First-principles data

RPBE-D3//r2SCAN+rVV10 gives HfCp(NMe2)3 adsorbed on Si(100)-(2×1), with one NH2 and one H on each dimer, and every NH2 on the same side of the row (coverage 0.85 per nm², intact) (remark: not checked against measurements) an energy of adsorption, negative when adsorption is favorable of -0.74 eV.
rev-vdW-DF2 gives the band of the symmetric Mo-C stretch of C bonded to three Mo and O (one mode per cell) at the reacting site after the step Ru(dmbd)(CO)3 → Ru(dmbd)(CO)2* + CO* (dmbd = 2,3-dimethylbutadiene) on bare Mo(110) (1.1 nm² cell) (remark: such values missed their lab check in r2SCAN+rVV10; the product may have lower forms) a harmonic vibrational wavenumber ν̃ of 517 cm^-1.
rev-vdW-DF2 gives the reaction Ru(dmbd)(CO)3* → Ru(dmbd)(CO)2* + CO* on Al-terminated RuAl(100) precovered with 1.9 CH3CH(CH2)CH3 per nm² (1.61 nm² cell, dmbd: 2,3-dimethylbutadiene) (remark: the saddle has no imaginary mode on a rigid slab) a Ru-C bond length in the transition state (breaking bond) of 2.66 Å, a net Bader charge of the adsorbate at the transition state of -2.57 e and a ΔE_ZPE‡ for the forward reaction of -0.05 eV.
rev-vdW-DF2 gives scission of surface-bound SiH₃CH₃ into surface-bound CH₃ and SiH₃ on Pt(111) (remark: this method missed its lab check; it probably has a faster way to split; only an estimate, as no saddle converged; a reactant or product has no intact minimum) a saddle-point energy with respect to the gaseous reactant of -0.19 eV.
ωB97M-V//r2SCAN+rVV10 gives Ti(OiPr)4 adsorbed on fluorinated rutile TiO2(110), with 5.2 terminal F and 5.2 bridging F per nm² (coverage 0.65 per nm², intact) (remark: not checked against measurements; partly dissociated, with a bond stretched by over 18%; depends on the slab's thickness; the surface is metastable, as it has a lower form; at best metastable, as a reacted form is lower in r2SCAN+rVV10) an energy of adsorption, negative when adsorption is favorable of -0.96 eV.
LAK on r2SCAN geometries gives an O atom (bonded to 3 In and 1 Ga; 3.12 Å from the defect) at an O vacancy with one H 2.6 Å away (charge -1; as H on metal; the missing O was bonded to 3 In and 1 Zn; the metals nearest to the vacant site are Ga at 1.7 Å, In at 1.7 Å, In at 2.5 Å, In at 2.9 Å and Zn at 3.2 Å) in amorphous 4:1:1 indium-gallium-zinc oxide (remark: such values missed their lab check; a learned potential made the glass; metals trap two of the electrons, and in HSE06 such forms are almost never as stable as charge +1; the sign means little, as η is near 1) a nuclear quadrupole coupling constant C_Q of ¹⁷O of -2.42 MHz.
transition-state theory on HSE06-D3(BJ)//r2SCAN+rVV10 predicts that the reaction O-H* + SiCl4 + NMe3 → O-SiCl3* + NMe3·HCl (first ligand exchange) on α-cristobalite SiO₂(101) surface with 4.9 single silanol groups/nm² (1.63 nm² cell) (remark: r2SCAN+rVV10 missed its lab check on barriers; a lower path may exist) has a log10(k/s⁻¹) from the adsorbed state at 100 °C of 1.1, a log10(k/s⁻¹) from the adsorbed state at 200 °C of 3.2, a log10(k/s⁻¹) from the adsorbed state at 300 °C of 4.6 and a log10(k/s⁻¹) from the adsorbed state at 400 °C of 5.6.
hybrid DFT (HSE06) predicts that C on Si's site next to P on Si's site in 4H-SiC in P63mc (4H polytype, charge 0, spin 1/2, on the quasi-cubic site of Si and the quasi-cubic site of Si, about C1 symmetry, nucleus: Si with 4 C at 1.88 to 1.90 Å, 2.67 Å from the atom with the most spin) (remark: this charge is never the stable one; the isotropic part lacks core polarization) has a ²⁹Si principal hyperfine coupling constant (smallest in magnitude) of -47.7 MHz, a ²⁹Si A-tensor principal component of second-largest magnitude of -48.9 MHz and a silicon-29 hyperfine interaction along the principal axis of strongest coupling of -57.7 MHz.
PBEsol on HSE06 geometries gives the S-vacancy pair (S_O–Vac_Hf) in m-HfO₂ (charge -1, spin 1/2, on the O site with 3 Hf at a mean 2.08 Å, about C1 symmetry, nucleus: Hf with 6 O at 1.96 to 2.24 Å and 1 S at 2.77 Å, 2.77 Å from the atom with the most spin) (remark: this charge is never the stable one; the isotropic part lacks core polarization) a Hf-177 isotropic HFCC of 6.97 MHz and a ¹⁷⁷Hf dipolar HFC A_dip (A∥ = A_iso + 2A_dip) of 0.64 MHz.
LAK on r2SCAN geometries predicts that an O atom (bonded to 4 Zn; 3.70 Å from the defect) at an O vacancy holding one H (charge -1; as H on metal; the missing O was bonded to 2 In and 2 Zn; nearest metals Zn at 2.1 Å, In at 2.2 Å, In at 2.3 Å, Zn at 2.8 Å and Zn at 3.0 Å) in In-Zn-O in the amorphous phase (In:Zn at. ratio 1:3) (remark: such values missed their lab check; a learned potential made the glass; it may ionize in a larger cell; metals trap two of the electrons, and in HSE06 such forms are almost never as stable as charge +1) has a nuclear quadrupole coupling constant C_Q of ¹⁷O of -1.26 MHz.
DD-RSH-CAM predicts that a substitutional Fe impurity at the Bi site in rhombohedral Bi₂Se₃ (remark: this method missed its lab check) has an upper limit of the stable charge-state range of 0.00 e and a lowest stable charge state q of -1 e.
binary-encounter-Bethe (BEB) theory on G0W0 levels//ωB97X-D3(BJ) predicts that gaseous SiClBrI (name: bromochloroiodosilyl radical) (remark: this method missed its lab check) has a maximum total EI cross section of 16.3 Å².